{"formula": "orthorhombic BeCoCrO₄", "sg": "Pnma", "xc": "r²SCAN", "calculated E_g sampled on the k-grid (possibly larger than the full-zone gap, set to 0 when less than 0.1 eV) [eV]": 1.91}
{"formula": "orthorhombic V₂AgO₄", "sg": "Pmma", "xc": "PBE+U", "calculated E_g sampled on the k-grid (possibly larger than the full-zone gap, set to 0 when less than 0.1 eV) [eV]": 1.00}
{"formula": "rhombohedral LiCr₃Co₂O₈", "sg": "R3m", "xc": "r²SCAN", "calculated E_g sampled on the k-grid (possibly larger than the full-zone gap, set to 0 when less than 0.1 eV) [eV]": 0.00}
{"formula": "monoclinic NiNbO₂F₂", "sg": "C2/c", "xc": "PBE+U", "calculated E_g sampled on the k-grid (possibly larger than the full-zone gap, set to 0 when less than 0.1 eV) [eV]": 0.65}